Computed values

* calcium gallium phosphide Ca3Ga2P4 (C2/c), (100) face, Ga-terminated, with P beneath: r2SCAN surface energy 0.69 J/m2